Task: estimate the r2SCAN result for rhombohedral Au4C3Ti4 (space group R-3m).
Answer: shear modulus 70 GPa and Young's modulus 186 GPa

Task: estimate the HSE06+TS (on r2SCAN+rVV10's structures) result for trigonal Ga2NiSe4 (space group P-3m1) (scheme: MBD-FI, parts: layers).
Answer: exfoliation energy in HSE06+TS 20.8 meV/Å²

Task: estimate the r2SCAN result for the (001) surface plane of triclinic CoNi7Si8 (space group P-1) (without spin polarization).
Answer: surface energy 2.04 J/m²

Task: estimate the HSE06 result for Ca4GeSi (space group Pmc21).
Answer: theoretical least direct gap 0.69 eV and theoretical band gap with spin-orbit coupling 0.69 eV